DFT results

| crystal | case | method | remark | s-projected atomic spin population (PAW sphere) [electrons] | spin-up minus spin-down p occupancy of the atom's PAW sphere [electrons] |
|---|---|---|---|---|---|
| low-density non-crystalline InGaZnO4 (mass density 5.53 g/cm³) | O atom (neighbours Ga at 1.86 Å (which has 4 O), Zn at 1.95 Å (4 O), In at 2.19 Å (5 O); H at 1.76 Å; 1.76 Å from the defect) with the most spin in its sphere at an O vacancy holding two H (charge +1; as two H on metals; the missing O was bonded to 2 In, 1 Ga and 1 Zn; nearest metals Ga at 1.7 Å, Zn at 2.0 Å, In at 2.6 Å, In at 2.9 Å and Ga at 3.1 Å) | LAK on r2SCAN geometries | a learned potential made the glass; the structure isn't a minimum in HSE06; this form is never the stable one in HSE06 | 0.014 | 0.264 |